bare Ru(0001) surface, surface Ru atom (bonded to 9 Ru, and to Cl of the adsorbate; level with the adsorbate-free surface's top heavy atom; one of 2 alike) beside intact adsorbed HfCl4, adsorbed at an areal density of 0.99/nm² / r2SCAN ΔSCF on r2SCAN+rVV10 geometries (remark: its lab check passed, but had no case like this) / core-level Ru 3d5/2 binding energy (from the Fermi level, calibrated to one measured line) 279.77 eV / core-level Ru 3d5/2 binding-energy shift (relative to the substrate's own line) -0.22 eV / initial-state part of the Ru 3d5/2 shift (relative to the substrate's own line) -0.17 eV / final-state (screening) part of the Ru 3d5/2 shift (relative to the substrate's own line) -0.05 eV
bare RuAl(110), surface Ru atom (bonded to 6 Al and 4 Ru, and to 2 Cl of the adsorbate; 0.2 Å above the adsorbate-free surface's top heavy atom) beside reacted WCl6 (split into Cl4W (on Al and Ru) and 2 × Cl (on Al and Ru)), coverage 1.00 per nm² / PBEsol ΔSCF on r2SCAN+rVV10 geometries (remark: its lab check passed, but had no case like this; its calibration, in a metal, may not carry over; other products may be lower) / core-level Ru 3d5/2 binding energy (from the Fermi level, calibrated to one measured line) 278.89 eV